cleavage of the In–As bond by HF in water for the In(OH)₂(H₂O)-AsH₂ cluster model of InAs, no further explicit waters, etchant at 1 mol/L, a second alternative to the lowest path found, a path on which the metal first binds the new group; ωB97M-V/C-PCM//B3LYP-D4 (remark: this method missed its lab check; the metal has fewer neighbors than in many solids, so may react far more easily than its film; the metal may hold too few waters; ωB97M-V's barriers on metals are below measured ones); ΔG‡ at 25 °C (maximum rise in G from the reactants or any prior minimum) 152.8 kJ mol⁻¹
oxidative attack of H₂O₂ on the Ga–P bond of the Ga(OH)₂(H₂O)–PH₂ cluster model of GaP in water, no further explicit waters, etchant at 1 mol/L, an alternative to the lowest path found, multistep oxidation; r2SCAN-D4/SMD//B3LYP-D4 (remark: this method missed its lab check; the metal has fewer neighbors than in many solids, so may react far more easily than its film; the metal may hold too few waters; ωB97M-V's barriers on metals are below measured ones); ΔG‡ at 25 °C (maximum rise in G from the reactants or any prior minimum) 69.3 kJ mol⁻¹
aqueous Si–N bond cleavage in Si(NH₂)(OH)₂-NHSiH₃ (Si3N4 cluster model) by H2O with the assistance of NH₃, 3 further explicit waters, etchant at 1 mol/L, associative path; r2SCAN-D4/SMD//B3LYP-D4 (remark: this method missed its lab check; ωB97M-V's Si-N barriers are far below those from measured etch rates); ΔG‡ at 25 °C (maximum rise in G from the reactants or any prior minimum) 41.1 kJ mol⁻¹; base-10 logarithm of the per-bond Eyring rate in s⁻¹ at 25 °C and an etchant concentration of 1 mol L⁻¹ 5.6
aqueous W–O hydrolysis (cluster: WO₂(OH)-OWO₂OH, model for: WO₃, reagent: H2O, assisting species: NH₃), 3 further explicit waters, etchant at 1 mol/L, hydrolysis; PBE0-D3(BJ)/SMD//B3LYP-D4 (remark: this method missed its lab check; the vibrations don't confirm a saddle; the metal has fewer neighbors than in many solids, so may react far more easily than its film; the metal may hold too few waters; ωB97M-V's barriers on metals are below measured ones; forms with a further bridge, which can be much lower, were left out); ΔG‡ at 25 °C (maximum rise in G from the reactants or any prior minimum) 50.2 kJ mol⁻¹; base-10 logarithm of the per-bond Eyring rate in s⁻¹ at 25 °C and an etchant concentration of 1 mol L⁻¹ 4.0
H₃O⁺-assisted hydrolysis of Al(NH₂)₂(NH₃)–NHAl(NH₂)₂(NH₃) (a cluster mimicking AlN) at the Al–N bond in water, 3 further explicit waters, etchant at 1 mol/L, hydrolysis; r2SCAN-D4/SMD//B3LYP-D4 (remark: this method missed its lab check; the metal has fewer neighbors than in many solids, so may react far more easily than its film; the metal may hold too few waters; ωB97M-V's barriers on metals are below measured ones; forms with a further bridge, which can be much lower, were left out); ΔG‡ at 25 °C (maximum rise in G from the reactants or any prior minimum) 52.6 kJ mol⁻¹; base-10 logarithm of the per-bond Eyring rate in s⁻¹ at 25 °C and an etchant concentration of 1 mol L⁻¹ 3.6
aqueous oxidation of the Si-H bond of Si(OSiH3)2(SiH3)-H (a cluster model of silicon's native oxide) by H2O2 with F⁻, 3 further explicit waters, etchant at 1 mol/L, its parts already together, multistep oxidation; PBE0-D3(BJ)/SMD//B3LYP-D4 (remark: this method missed its lab check); ΔG‡ at 25 °C (maximum rise in G from the reactants or any prior minimum) 76.1 kJ mol⁻¹; log10(k_Eyring/s⁻¹) per bond at 25 °C with 1 mol/L pre-associated etchant -0.5
the aqueous cleavage of the Ge-Si bond of GeH2(SiH3)-SiH3 (a cluster model of SiGe) by water, 4 further explicit waters, in pure water, an alternative to the lowest path found, direct path with no adduct; r2SCAN-D4/SMD//B3LYP-D4 (remark: this method missed its lab check; rough, as a constrained structure stands in for a saddle; ωB97M-V's barriers for Ge and SiGe are far above those from measured etch rates); ΔG‡ at 25 °C (maximum rise in G from the reactants or any prior minimum) 198.1 kJ mol⁻¹
cleavage by aqueous HCl of the Mo–N bond in a MoO₂(OH)-NHMoO₂OH cluster modeling the oxidized surface of molybdenum nitride, 3 further explicit waters, etchant at 1 mol/L, its parts already together, a path on which the metal first binds the new group; PBE0-D3(BJ)/SMD//B3LYP-D4 (remark: this method missed its lab check; the metal has fewer neighbors than in many solids, so may react far more easily than its film; the metal may hold too few waters; ωB97M-V's barriers on metals are below measured ones; forms with a further bridge, which can be much lower, were left out); ΔG‡ at 25 °C (maximum rise in G from the reactants or any prior minimum) 17.2 kJ mol⁻¹; log10(k_Eyring/s⁻¹) per bond at 25 °C with 1 mol/L pre-associated etchant 9.8
aqueous cleavage of the B-O bond of B(OH)F-OSi(OH)₃ (a cluster model of borosilicate glass) by HF₂⁻ with NH₄⁺, 3 further explicit waters, etchant at 1 mol/L, its parts already together, an alternative to the lowest path found, associative path; ωB97M-V/SMD//B3LYP-D4 (remark: this method missed its lab check); ΔG‡ at 25 °C (maximum rise in G from the reactants or any prior minimum) 50.5 kJ mol⁻¹
the aqueous cleavage of the Si-N bond of Si(OH)3-NH2 (a cluster model of silicon nitride) by H3PO4, 6 further explicit waters, etchant at 1 mol/L, associative path; LC-ωPBE-D3(BJ)/SMD//B3LYP-D4 (remark: this method missed its lab check; ωB97M-V's Si-N barriers are far below those from measured etch rates); ΔG‡ at 25 °C (maximum rise in G from the reactants or any prior minimum) 33.6 kJ mol⁻¹; base-10 logarithm of the per-bond Eyring rate in s⁻¹ at 25 °C and an etchant concentration of 1 mol L⁻¹ 6.9
H₃O⁺-assisted hydrolysis of SiF₃–OSi(OH)₃ (a cluster mimicking SiO₂) at the Si–O bond in water, no further explicit waters, etchant at 1 mol/L, associative path; ωB97M-V/SMD//B3LYP-D4 (remark: this method missed its lab check; with so few waters the barrier may be far off); ΔG‡ at 25 °C (maximum rise in G from the reactants or any prior minimum) 109.7 kJ mol⁻¹; base-10 logarithm of the per-bond Eyring rate in s⁻¹ at 25 °C and an etchant concentration of 1 mol L⁻¹ -6.4; dilute-limit log k at 25 °C (k = second-order Eyring rate constant per bond in M⁻¹ s⁻¹) -6.4
breaking of the Si–N bond by two molecules of aqueous HF in a Si(NHSiH₃)₂F-NHSiH₃ cluster representing silicon nitride, 3 further explicit waters, etchant at 1 mol/L, its parts already together, an alternative to the lowest path found, associative path; ωB97M-V/SMD//B3LYP-D4 (remark: this method missed its lab check; ωB97M-V's Si-N barriers are far below those from measured etch rates); ΔG‡ at 25 °C (maximum rise in G from the reactants or any prior minimum) 69.4 kJ mol⁻¹
aqueous B(OH)₂-OSi(OH)₃ + H2O reaction (B-O cleavage, borosilicate glass cluster model), 4 further explicit waters, in pure water, an alternative to the lowest path found, associative path; r2SCAN-D4/SMD//B3LYP-D4 (remark: this method missed its lab check); ΔG‡ at 25 °C (maximum rise in G from the reactants or any prior minimum) 44.4 kJ mol⁻¹
cleavage of the Si–O bond by HF in water for the Si(OH)₂F-OSiH₃ cluster model of SiO₂, 4 further explicit waters, etchant at 1 mol/L, an alternative to the lowest path found, associative path; DLPNO-CCSD(T)/CBS//B3LYP-D4 plus ωB97M-V/SMD solvation (remark: this method missed its lab check); ΔG‡ at 25 °C (maximum rise in G from the reactants or any prior minimum) 48.7 kJ mol⁻¹
F⁻-induced Zr–O bond scission in the ZrO₂ model cluster Zr(OH)₃-OZr(OH)₃ in water, no further explicit waters, etchant at 1 mol/L, an alternative to the lowest path found, a path on which the metal first binds the new group; ωB97M-V/C-PCM//B3LYP-D4 (remark: this method missed its lab check; the metal has fewer neighbors than in many solids, so may react far more easily than its film; the metal may hold too few waters; with so few waters the barrier may be far off; ωB97M-V's barriers on metals are below measured ones; forms with a further bridge, which can be much lower, were left out); ΔG‡ at 25 °C (maximum rise in G from the reactants or any prior minimum) 122.8 kJ mol⁻¹
rupture of the Si–N linkage of the SiF₂-NH moiety in a ring-shaped silicon nitride model cluster, SiF₂NH(SiH₂NH)₃, by HF in water, 3 further explicit waters, etchant at 1 mol/L, associative path; PBE0-D3(BJ)/SMD//B3LYP-D4 (remark: this method missed its lab check; ωB97M-V's Si-N barriers are far below those from measured etch rates); ΔG‡ at 25 °C (maximum rise in G from the reactants or any prior minimum) 36.2 kJ mol⁻¹; base-10 logarithm of the per-bond Eyring rate in s⁻¹ at 25 °C and an etchant concentration of 1 mol L⁻¹ 6.5
cleavage of the Ta–O bond by H₃PO₄ in water for the TaO(OH)₂-OTaO(OH)₂ cluster model of Ta₂O₅, 4 further explicit waters, etchant at 1 mol/L, a path on which the metal first binds the new group; ωB97M-V/SMD//B3LYP-D4 (remark: this method missed its lab check; the metal has fewer neighbors than in many solids, so may react far more easily than its film; the metal may hold too few waters; ωB97M-V's barriers on metals are below measured ones; forms with a further bridge, which can be much lower, were left out); ΔG‡ at 25 °C (maximum rise in G from the reactants or any prior minimum) 63.1 kJ mol⁻¹; base-10 logarithm of the per-bond Eyring rate in s⁻¹ at 25 °C and an etchant concentration of 1 mol L⁻¹ 1.7
aqueous oxidation of the Si-H bond in Si(OH)₃-H by H₂O₂ with HCl, 3 further explicit waters, etchant at 1 mol/L, its parts already together, multistep oxidation; DLPNO-CCSD(T)/CBS//B3LYP-D4 plus ωB97M-V/SMD solvation (remark: this method missed its lab check); ΔG‡ at 25 °C (maximum rise in G from the reactants or any prior minimum) 107.3 kJ mol⁻¹; log10(k_Eyring/s⁻¹) per bond at 25 °C with 1 mol/L pre-associated etchant -6.0
H₃PO₄-promoted aqueous hydrolysis of the Si-Si bond of SiH₂(OH)-SiH₃ (Si cluster model), 3 further explicit waters, etchant at 1 mol/L, an alternative to the lowest path found, associative path; ωB97M-V/SMD//B3LYP-D4 (remark: this method missed its lab check); ΔG‡ at 25 °C (maximum rise in G from the reactants or any prior minimum) 120.5 kJ mol⁻¹
hydrolytic Si–F scission in Si(OH)₃-F by H₃O⁺ under acidic aqueous conditions, 4 further explicit waters, etchant at 1 mol/L, an alternative to the lowest path found, associative path; ωB97M-V/C-PCM//B3LYP-D4 (remark: this method missed its lab check; probably too high, as the hydronium must stay beside the bond); ΔG‡ at 25 °C (maximum rise in G from the reactants or any prior minimum) 93.3 kJ mol⁻¹
aqueous cleavage of the Si-O bond of Si-OH at a corner of the cube Si8O12, whose other corners bear H (a cluster model of SiO2) by HF, 3 further explicit waters, etchant at 1 mol/L, associative path; r2SCAN-D4/SMD//B3LYP-D4 (remark: this method missed its lab check); ΔG‡ at 25 °C (maximum rise in G from the reactants or any prior minimum) 53.2 kJ mol⁻¹; base-10 logarithm of the per-bond Eyring rate in s⁻¹ at 25 °C and an etchant concentration of 1 mol L⁻¹ 3.5
aqueous cleavage of the Si-Si bond of Si(OH)3-SiH2CH3 (a cluster model of carbon-doped silicon) by water, 3 further explicit waters, in pure water, an alternative to the lowest path found, associative path; r2SCAN-D4/SMD//B3LYP-D4 (remark: this method missed its lab check); ΔG‡ at 25 °C (maximum rise in G from the reactants or any prior minimum) 117.2 kJ mol⁻¹
Zr-O bond breaking by aqueous HF/H₃O⁺ etchant in the ZrF₃-OSi(OH)₃ cluster model of Zr silicate, 3 further explicit waters, etchant at 1 mol/L, its parts already together, a path on which the metal first binds the new group; LC-ωPBE-D3(BJ)/SMD//B3LYP-D4 (remark: this method missed its lab check; the metal has fewer neighbors than in many solids, so may react far more easily than its film; the metal may hold too few waters; ωB97M-V's barriers on metals are below measured ones; forms with a further bridge, which can be much lower, were left out); ΔG‡ at 25 °C (maximum rise in G from the reactants or any prior minimum) 35.7 kJ mol⁻¹; log10(k_Eyring/s⁻¹) per bond at 25 °C with 1 mol/L pre-associated etchant 6.5
HF₂⁻-mediated Si–O bond scission in the SiO₂ model cluster SiF₃-OSiH₃ in water, 6 further explicit waters, etchant at 1 mol/L, an alternative to the lowest path found, associative path; PBE0-D3(BJ)/SMD//B3LYP-D4 (remark: this method missed its lab check; rough, as a constrained structure stands in for a saddle); ΔG‡ at 25 °C (maximum rise in G from the reactants or any prior minimum) 36.1 kJ mol⁻¹